Simulation summary

When vanadium (V, which isn't a vacancy) on Al's site in wurtzite AlN (P63mc) (charge 0, spin 1, about C3v symmetry, nucleus: V with 4 N at 1.96 to 2.01 Å, part of the defect and with the most spin) is calculated with DD-PBE0 on HSE06 geometries (remark: not checked against measurements), the quadrupole coupling eQVzz/h of ⁵¹V is -0.12 MHz. We ran PBEsol on HSE06 geometries on a phosphorus-for-carbon substitution adjacent to a vanadium-for-silicon substitution in 4H-SiC (P63mc) (4H polytype, charge 0, spin 1, on the quasi-cubic site of C and the quasi-cubic site of Si, about C3v symmetry, nucleus: V with 4 C at 1.99 to 2.47 Å and 1 P at 2.28 Å, part of the defect and with the most spin) (remark: not checked against measurements) and found that its quadrupole coupling eQVzz/h of ⁵¹V is -0.42 MHz. When a vanadium-for-silicon substitution in zincblende Si0.5Ge0.5 (an ordered alloy, charge -1, spin 1, about Td symmetry, nucleus: V with 4 Ge at 2.47 Å, part of the defect and with the most spin) is calculated with PBEsol on HSE06 geometries (remark: not checked against measurements), the quadrupole coupling eQVzz/h of ⁵¹V is 0.00 MHz.